Simulation summary

formula; space group; system; theory; remark; result
Cl-covered Si0.5Ge0.5(100) surface (2×1, 1 Cl on each dimer atom); -; etch step (*Si)2(*SiCl)GeCl + HCl(g) → (*Si)(*SiCl)GeCl2 + *SiH (HCl breaking the Ge-Si back bond), cleavage of the 2.41 Å bond of the Ge initially coordinated by Cl at 2.16 Å and Si at 2.40, 2.41 and 2.46 Å, cell area 1.22 nm²; r²SCAN+rVV10; one random arrangement of the alloy; "product Ge-Cl bond length (new bond) 2.16 Å; product Si-H bond length (new bond) 1.49 Å"
germanium (Ge); -; defect pair of a substitutional Bi dopant and a substitutional C dopant, lowest formation energy configuration for each q; HSE06 hybrid DFT; -; "lowest principal value of the defect elastic dipole, q = -1, Fermi energy at the valence-band maximum (expansion positive) -7.3 eV; median eigenvalue of Pij for q = -1 and EF = Ev (positive = lattice expansion) -7.3 eV; highest principal component of the elastic dipole tensor, P_max (charge state -1, Fermi level at the valence band maximum, positive for expansion of the host) 7.7 eV"
β-Si3N4(0001) with 6.0 NH2 and 6.0 NH per nm²; -; band of the antisymmetric Si-N stretch of NH bonded to two Si (one mode per cell) at the reacting site before the step Ru(chd)(CO)3 → Ru(chd)(CO)2* + CO (chd = 1,3-cyclohexadiene), 1.5 nm² cell; DFT (PBEsol); -; average bond length for the stretching mode 1.718 Å
AbA–BcB–CaC–BcB–CaC-stacked 5-layer MoSe2 slab; -; stacking listed bottom to top, anions in uppercase; r²SCAN+rVV10; not checked against measurements; "Γ-point valence band edge referenced to the upper vacuum level -5.253 eV; contribution of layer 1 from the bottom to the valence band maximum 3 %; contribution of layer 2 from the bottom to the valence band maximum 21 %; contribution of layer 3 from the bottom to the valence band maximum 42 %; contribution of layer 4 from the bottom to the valence band maximum 27 %; contribution of layer 5 from the bottom to the valence band maximum 6 %"
alpha-quartz germanium dioxide; P3121, No. 152; defect pair of substitutional F on the O site and a vacant O site, q = 0, S = 1/2, approximately C1 symmetry; PBEsol on HSE06 geometries; this charge is never the stable one; "N↑ − N↓ summed over all F atoms 0.01 electrons; N↑ − N↓ summed over all Ge atoms 0.57 electrons; N↑ − N↓ summed over all O atoms 0.42 electrons"
B–O bond cleavage in B(OH)2-OSi(OH)3 (a borosilicate glass cluster model) by OH⁻ in aqueous solution; -; 1 M etchant, 4 more waters treated explicitly, associative channel; r²SCAN-D4/SMD//B3LYP-D4; this method missed its lab check; "reactant-complex free energy at 25 °C, referenced to the free reactants -31.7 kJ/mol; ΔG at 25 °C from the separated reactants to the first transition state (B–O bond formation with hydrogen transfer) 2.4 kJ/mol; free energy of the adduct intermediate relative to the isolated reactants at 25 °C -34.9 kJ/mol; ΔG‡(TS2) with respect to the separated reactants for B–O bond scission at 25 °C 3.7 kJ/mol; Gibbs free energy of the product complex relative to the separated reactants at 25 °C -30.5 kJ/mol"
amorphous InGaZnO4 with 6.9 OH per nm²; -; "band of the Al-O stretch of O bonded to Al and two Zn (mixed with the skeletal bend at Zn bonded to four O; one mode per cell) at the reacting site before the step O-AlCl2* + H2O → O-AlCl(OH)* + HCl (earlier: AlCl3 monomer binds at O-H and loses Cl as HCl), 1.2 nm² cell"; DFT (PBEsol); one small patch, and a learned potential made the glass; average bond length for the stretching mode 1.738 Å
Q³ α-cristobalite SiO2(101) surface (4.9 SiOH nm⁻²); -; loss peak (mostly the O-H stretch of hydrogen-bonded OH bonded to Si) in the infrared difference spectrum (after less before, reacting groups only, field normal to the surface, 20 cm-1 line width) of the step O-MoCl4* + N2H4 → O-MoCl3(NHNH2)* + HCl (earlier: MoCl5 binds at O-H and loses Cl as HCl), 1.6 nm² surface cell; r²SCAN+rVV10; "not checked against measurements; the product may have lower forms"; infrared (IR) absorption intensity lost per simulation cell, as for one line of the same height 70 km/mol